TaMnIr6 in P4/mmm, 120° spin spiral | DFT (LDA) | computed VBM–CBM gap: 0.00 eV
TiTaRu2Al4 in P4mm | optB86b-vdW | computed VBM–CBM gap: 0.00 eV
SiGe3N4O2 in P1, +3% biaxial strain in the (001) plane | hybrid DFT (HSE06) | computed VBM–CBM gap: 4.58 eV
Hf2GeSiO8 in I-4, (001) biaxial strain, ε = +1.5% | DFT-PBEsol | computed VBM–CBM gap: 4.35 eV
KBrCl6 in C2/m, applied [100]–[010] shear of +4.5% | revPBE0 (remark: doubtful: the step to a band edge, which was taken from another method's bands, may not hold here) | computed VBM–CBM gap: 4.10 eV
Sr2YScAg4Zn4 in C2/m | DFT (r2SCAN) | computed VBM–CBM gap: 0.00 eV
CBr4N2S3 in Pna21 | rVV10 | computed VBM–CBM gap: 1.18 eV
GeBi2S2Te2 in Imm2 | HSEsol | computed VBM–CBM gap: 0.00 eV
MgCd4Zn3S8 in P3m1 | hybrid DFT (HSE06) | computed VBM–CBM gap: 2.38 eV
Cu2ZnCdGa2S6 in P1, +2.4% biaxial (001) strain at constant perpendicular cell length | hybrid DFT (HSE06) | computed VBM–CBM gap: 1.48 eV
Li2MgSn in F-43m | DFT-PBEsol | computed VBM–CBM gap: 0.00 eV
GeCl3F3Si in C2/m, at 4 GPa | LC-ωPBE | computed VBM–CBM gap: 11.92 eV
W6NiGa in Pm-3 | DFT (r2SCAN) | computed VBM–CBM gap: 0.00 eV
SrAsH in R3m, +1.5% biaxial (0001) strain at constant perpendicular cell length | hybrid DFT (HSE06) | computed VBM–CBM gap: 1.42 eV
RhGa2 in Fm-3m | DFT (r2SCAN) | computed VBM–CBM gap: 0.00 eV
RbBrI6 in R-3m | hybrid DFT (HSE06) | computed VBM–CBM gap: 1.77 eV
stannite CZGeSe in I-42m, (100) biaxial strain, ε = +2% | OFR2 | computed VBM–CBM gap: 0.00 eV [measured: unstrained Cu2ZnGeSe4 (phase not stated): band gap = 1.63 eV (direct)]
C5H6N2O5 in P-1 | GW (G0W0@r²SCAN) | computed VBM–CBM gap: 5.22 eV
W2Fe3Sb in P6_3/mmc | DFT-PBEsol | computed VBM–CBM gap: 0.00 eV
Li3BrI2 in Imm2 | hybrid DFT (HSE06) | computed VBM–CBM gap: 5.42 eV
GaAsAl4N2P4 in Cm, same cell size and shape as InGaAl4N2P4 | DFT-PBEsol | computed VBM–CBM gap: 0.42 eV
Ca2SnMg2Se5 in I4mm, same cell size and shape as Pb2SnMg2Se5 | r²SCAN+rVV10 | computed VBM–CBM gap: 0.71 eV
Zn4S2SeTe in Pm, -2.4% biaxial (001) strain at constant perpendicular cell length | hybrid DFT (HSE06) | computed VBM–CBM gap: 1.69 eV
ordered In0.4Al0.6P in R3m, same cell size and shape as Ga2Al3P5 | DFT-PBEsol | computed VBM–CBM gap: 0.92 eV
TiCuB in P-3m1, (0001) biaxial strain, ε = +1.5% | MS-PBEl | computed VBM–CBM gap: 0.00 eV
BaRhBiO6 in P-31c | DFT (r2SCAN) (remark: doubtful: the gap is so narrow that the bands may be crossed or inverted) | computed VBM–CBM gap: 0.13 eV
FeRh4ZnSn2 in P4/mmm | hybrid DFT (HSE06) (remark: not the ground state) | computed VBM–CBM gap: 0.00 eV
V2MoSi in Ama2 | DFT (r2SCAN) | computed VBM–CBM gap: 0.00 eV
LaScOSe2 in P4/nmm | hybrid DFT (HSE06) | computed VBM–CBM gap: 0.87 eV
Pt2SSeTe2 in R3m | LDA (VWN) | computed VBM–CBM gap: 0.00 eV
stannite Cu2HgSiTe4 in I-42m | evGW@r²SCAN | computed VBM–CBM gap: 0.55 eV
SrCoGaO6 in P-31m | DFT-PBEsol | computed VBM–CBM gap: 0.00 eV